Simulation summary

With B2GP-PLYP-D3(BJ)//ωB97X-D3(BJ), we obtain for gas-phase TeOF4 fragmenting into TeOF3 and atomic fluorine (remark: not checked against measurements) a bond dissociation energy at 0 K of 3.16 eV.
With rev-vdW-DF2, we obtain for Cl in place of one N atom in the top plane of the TiN(100) surface (Cl relaxes off the site) (remark: this method missed its lab check on pure metals; run without spin, though it may be magnetic) a substitution energy (Cl taken from gaseous HCl minus ½ H2, N returned to gaseous NH3 minus 3/2 H2) of -0.20 eV and a segregation energy (from the like site 4.3 Å deep, negative if this site is favored) of -4.67 eV.
With LDA on r²SCAN+rVV10 geometries, we obtain for a free-standing (0001) film of 8 cation layers cut from α (corundum, R-3c) Al2O3 (indexed on a 4.8 × 4.8 × 13.0 Å cell, bare) (remark: not checked against measurements) a surface energy (mean of both faces) of 2.0 J/m2, an energy relative to the bulk α (corundum, R-3c) phase of 308.8 meV per cation and a magnitude of the difference between its faces' vacuum levels of 0.00 eV.
Calculations on a knocked-on silicon atom in SiGe (space group F-43m, #216) (single 15.7 eV recoil event, 4 Ge nearest neighbours, 144-atom supercell at 0 K, initial velocity ~3° from [111] and 3° from the vector to one of those neighbours, aimed to miss the Ge atom 2.4 Å ahead by 0.1 Å) with r²SCAN molecular dynamics yield a kinetic energy of the struck atom (at 412.87 fs) of 0.35 eV, a kinetic energy of the struck atom (at 621.26 fs) of 0.33 eV and a kinetic energy of the struck atom (at 929.3 fs) of 0.04 eV.
With harmonic transition-state theory on RPBE//rev-vdW-DF2, we obtain for the reaction CCOH* → CCO* + H* on Ir(211) a log10 of the forward rate constant in s⁻¹ (200 °C) of 1.7, a log10 of the forward rate constant in s⁻¹ (300 °C) of 3.7, a log10 of the forward rate constant in s⁻¹ (400 °C) of 5.1 and a log10 of the backward rate constant in s⁻¹ (300 °C, per site at unit coverages) of 0.6.
With r2SCAN, we obtain for interstitial N (N_i) diffusion in gallium(III) phosphide (path: the lowest for long-range travel, charge 0) (remark: not checked against measurements) a migration barrier of 1.42 eV, a migration volume (positive if pressure raises the barrier) of -0.8 Å³, a slope of the migration barrier with tensile biaxial strain in the (001) plane (minimum over orientations) of -48 meV/%, a slope of the migration barrier with tensile biaxial strain in the (001) plane (maximum over orientations) of 111 meV/%, a slope of the migration barrier with tensile strain under uniaxial stress along [110] (minimum over orientations) of -24 meV/% and a slope of the migration barrier with tensile strain under uniaxial stress along [110] (maximum over orientations) of 70 meV/%.
With LAK on r²SCAN geometries, we obtain for an O atom (bonded to 3 In; 2.09 Å from the defect) at an O vacancy holding two H (charge +2; as one H on metal and a hydroxyl; the missing O was bonded to 1 In, 1 Ga and 2 Zn; nearest metals Ga at 1.8 Å, Zn at 2.1 Å, In at 2.3 Å, Zn at 2.5 Å and Zn at 3.3 Å) in amorphous InGaZnO4 generated with a cooling rate of 270 K/ps (remark: such values missed their lab check; a learned potential made the glass) a quadrupole coupling C_Q of ¹⁷O of 4.03 MHz.
With DD-RSH-CAM, we obtain for Mg in an interstitial position in tetragonal stannous oxide (remark: a lower state may be missing; a further charge may be stable; this method missed its lab check) a lowest stable charge of 0.00 e.
With HSE06 on r²SCAN geometries, we obtain for a Ga atom (bonded to 4 O; 2.86 Å from the defect) at interstitial H (charge -1; as a hydroxyl; nearest metals Ga at 2.4 Å, In at 2.4 Å, In at 2.7 Å, Ga at 2.9 Å and In at 2.9 Å) in amorphous In-Ga-Zn-O (In:Ga:Zn = 5:1:3) (remark: such values missed their lab check; a learned potential made the glass; the structure isn't a minimum in HSE06; metals trap two of the electrons, and in HSE06 such forms are almost never as stable as charge +1; includes a lasting rearrangement of the glass) a quadrupole coupling C_Q of ⁷¹Ga of -18.1 MHz.
With HISS + transition-state theory with a kT/h prefactor, we obtain for an As dangling bond (back-bonded to two Ga and one Al) near the Al2O3/As-terminated GaAs(001) interface (1.0 Å into the GaAs from interface 2, the lower As-terminated (001) face of GaAs against Al2O3, total charge 0, reaction: As-H → bare As + H in a nearby bond) (remark: one path at one site in one model; the bonds that change differ from those named; not checked against measurements) a log10 of the zero-point-corrected forward rate per second (at 125 °C) of -8.8 and a log10 of the zero-point-corrected forward rate per second (at 400 °C) of 0.3.
With transition-state theory on r²SCAN+rVV10, we obtain for the etch step (*Si)SiBr3 → *SiBr + SiBr2(g) (SiBr2 leaving) on Si(111) with a full layer of H, one on each top Si atom (simulation cell with a 1.15 nm² cross-section parallel to the surface) (remark: this method missed its lab check on barriers) a log10 of the rate constant of crossing the barrier in s⁻¹ (25 °C) of -15.7, a log10 of the rate constant of crossing the barrier in s⁻¹ (250 °C) of -3.4 and a log10 of the rate constant of crossing the barrier in s⁻¹ (600 °C) of 3.2.
Calculations on wz-Al0.83Sc0.17N with a cation-site Lu concentration of 12.5% (zero stress, one Al34Sc8Lu6N48 SQS supercell, best unconstrained minimum-energy path found for switching 48 f.u.) with r²SCAN+rVV10 (remark: not checked against measurements) yield a switching barrier of 58.0 meV per formula unit.